DFT results

Compound & Space group & Method & Calculated electronic band gap [eV] \\
\hline
LaScC2 & P42/mmc & r2SCAN+rVV10 & 0.00 \\
K6 O24 Ru4 Sr2 Te1 Ti3 & No. 166 & r2SCAN & 0.00 \\